When a neutral C interstitial in Ga<sub>2</sub>Mg<sub>2</sub>Pt<sub>3</sub> in #166 (28-atom cell, from the pure elements) is calculated with vdW-DF (remark: doubtful: it includes the strain energy of another functional's geometry), the formation energy is 3.71 eV.
When CaMg5Ga2 in Immm is calculated with HSE06, the density of states within about 0.2 eV of the Fermi level is 0.306 states/eV per atom.
We ran r²SCAN on Al<sub>4</sub>As<sub>6</sub>GaIn in #8 and found that its lattice constant a is 17.71 Å, its lattice constant b is 4.062 Å and its lattice constant c is 8.131 Å.
We ran PBEsol on the (100) surface of V3C in Pmmn (10.4 Å film) and found that its density of states within about 0.2 eV of the Fermi level is 1.128 states/eV per atom.